Compound  Space group  Functional  Hf-d PDOS at EF [per eV per Hf atom]
CuHf  P4/nmm  optB86b-vdW  0.74